We ran DFT-r2SCAN on AlP (aluminium phosphide) (space group F-43m, no. 216) (tensile axis ∥ [111], all other σij = 0) (remark: on a k-mesh that may miss the band edges) and found that its computed band gap (at 0% tensile strain) is 1.92 eV, its computed band gap (at 1% tensile strain) is 1.90 eV, its computed band gap (at 2.5% tensile strain) is 1.84 eV, its computed band gap (at 5% tensile strain) is 1.73 eV, its computed band gap (at 7.5% tensile strain) is 1.62 eV and its computed band gap (at 10% tensile strain) is 1.51 eV.

We ran r2SCAN+rVV10 on WS2 (space group P63/mmc) (2H polytype, in tension along [2-1-10], other stresses relaxed) (remark: the structure may change to another form before the highest stress; on a k-mesh that may miss the band edges) and found that its computed band gap (at 15.3% tensile strain) is 0.23 eV, its computed band gap (at 15.6% tensile strain) is 0.21 eV, its computed band gap (at 15.9% tensile strain) is 0.19 eV, its computed band gap (at 16.2% tensile strain) is 0.00 eV, its computed band gap (at 16.6% tensile strain) is 0.00 eV and its computed band gap (at 16.9% tensile strain) is 0.00 eV.